Within harmonic transition-state theory on RPBE//rev-vdW-DF2, MoO2F2(ads) → MoO2F(ads) + F(ads) on Mo(110) at an Al precoverage of 14.3 nm⁻² (1.12 nm² cell) (remark: an adsorbed state may be short-lived; it may split as it lands; may be too fast, as any rise to the separated fragments isn't counted) is found to have a log10 of the forward rate constant in s⁻¹ (200 °C) of 12.6, a log10 of the forward rate constant in s⁻¹ (300 °C) of 12.6 and a log10 of the forward rate constant in s⁻¹ (400 °C) of 12.6.
Within r²SCAN-D4//ωB97X-D3(BJ), the gas-phase dissociative electron attachment e⁻ + Mn(OH)(Me-amd) → Mn(Me-amd) + OH⁻ (Me-amd: N,N'-dimethylacetamidinato) (remark: not checked against measurements) is found to have a thermochemical threshold energy at 0 K of 2.69 eV.
Within HSE06 hybrid DFT, Bi on Zr's site in monoclinic ZrO2 in P21/c (charge 0, spin 1/2, about C1 symmetry, nucleus: O with 3 Zr at 2.16 to 2.27 Å and 1 Bi at 2.28 Å, 2.28 Å from the atom with the most spin) (remark: this charge is never the stable one) is found to have a principal ¹⁷O hyperfine value (smallest in size) of -10.6 MHz, a principal ¹⁷O hyperfine value (middle in size) of -10.6 MHz, a principal ¹⁷O hyperfine value (largest in size) of -59.1 MHz and a core-polarization part of the isotropic ¹⁷O hyperfine coupling of 13.5 MHz.
The band of the bend of OH bonded to Hf (one mode per cell) at the reacting site before the step O-H* + SiCl4 → O-SiCl3* + HCl on hydroxylated (-111) surface of monoclinic HfO2 with 2.3 terminal OH/nm² and 2.3 bridging OH/nm² (1.3 nm² cell) was studied in rev-vdW-DF2 (remark: such values missed their lab check in r2SCAN+rVV10), where its harmonic wavenumber equals 682 cm-1.